DFT results

With rev-vdW-DF2, we obtain for monoclinic RbAg3Te2(110) (space group C2/m, no. 12) (d_slab = 4.3 Å) an ionization energy of 4.5 eV.
Calculations on a two-dimensional (2D) nanosheet of In3SeF7 with PBEsol (remark: doubtful) yield an ionization energy of 7.5 eV.
With r2SCAN, we obtain for orthorhombic LaTaN2O(010) (space group Pmc2_1, no. 26) (d_slab = 11.3 Å) an ionization energy of 5.1 eV.
Calculations on orthorhombic BiRhO3(001) (space group Pnma, no. 62) (d_slab = 8.0 Å) with PBEsol yield an ionization energy of 4.1 eV.
Calculations on the (010) face of monoclinic iridium diphosphide (IrP2) (space group P2_1/c, no. 14) (d_slab = 14.5 Å) with r2SCAN yield an ionization energy of 5.1 eV.
Calculations on the (101) face of tetragonal lanthanum niobate (LaNbO4) (space group I4_1/a, no. 88) (d_slab = 4.9 Å) with r2SCAN yield an ionization energy of 7.0 eV.
With r2SCAN, we obtain for a neutral C vacancy in a sheet of NiCuC4N4 (cell size N_atoms = 20) (remark: doubtful) an ionization energy of 6.5 eV.
With HSE06, we obtain for the (001) face of monoclinic barium molybdate (BaMoO4) (space group P2_1/m, no. 11) (d_slab = 14.9 Å) an ionization energy of 6.7 eV.
Calculations on the (100) surface of BaAg2Bi2 (space group P4/nmm) (4.9 Å film) with r2SCAN+SOC yield an ionization energy of 3.5 eV.
Calculations on a (001) film of Ba2CuP2O8 (about 13 Å thick, with S for the outermost O) with r2SCAN yield an ionization energy of 6.7 eV.
Calculations on trigonal RbLi2AcBi2(11-20) (space group P-3m1, no. 164) (d_slab = 7.3 Å) with HSE06 yield an ionization energy of 3.7 eV.
Calculations on monoclinic CdGa2SnO6(001) (space group C2/c, no. 15) (d_slab = 11.1 Å) with r2SCAN-L yield an ionization energy of 6.1 eV.
With rVV10+SOC, we obtain for a sheet of UO2F2 an ionization energy of 9.0 eV.
Calculations on a two-dimensional (2D) nanosheet of SnZnSeTe with HISS (remark: doubtful) yield an ionization energy of 6.6 eV.
With HISS, we obtain for tetragonal ReCr2O6(101) (space group P4_2/mnm, no. 136) (d_slab = 8.0 Å) an ionization energy of 6.1 eV.
With HSE06, we obtain for a sheet of Th2S2SeH2 an ionization energy of 7.8 eV.
Calculations on monoclinic In3P2As(010) (space group Cc, no. 9) (d_slab = 6.3 Å) with LDA yield an ionization energy of 5.3 eV.
With LDA, we obtain for a neutral Ga vacancy in a sheet of RhGaSe3 (20-atom cell) an ionization energy of 5.6 eV.
With r2SCAN+D3(BJ)-ATM, we obtain for the (110) surface of CuGe3As4 (space group Pmn21) (10.4 Å film) an ionization energy of 4.8 eV.
Calculations on a two-dimensional (2D) nanosheet of trigonal AlSCl (space group P3m1, no. 156) (2-layer) with LDA (remark: doubtful) yield an ionization energy of 7.9 eV.
With HSE06, we obtain for rhombohedral MgCd4S3Se2(11-20) (space group R3m, no. 160) (d_slab = 4.2 Å) an ionization energy of 6.5 eV.
With r2SCAN, we obtain for the (001) surface of CuWO4 (space group P21/c) (10.5 Å film) (remark: not the ground state) an ionization energy of 7.0 eV.
With HSE06, we obtain for neutral antisite Hf on the Ti sublattice in a sheet of Hf2TiSe6 (cell size N_atoms = 36) an ionization energy of 6.0 eV.
Calculations on a two-dimensional (2D) nanosheet of monoclinic In2Ga4Te3S3 (space group Cm, no. 8) (thickness 1 layer) with vdW-DF-cx (remark: doubtful) yield an ionization energy of 5.4 eV.